Calculations on PdNi [C2/m] with PBE yield a V/N of 13.3 Å³/atom. Calculations on an omega-phase titanium(11-20) slab (6.8 Å film) with PBE (remark: doubtful: it includes the strain energy of another functional's geometry) yield a surface formation energy of 2.11 J/m². Measurements on Ti (phase not stated) find a mean surface energy of 1.7 J/m² (high temperature, printed temperature unit doubtful).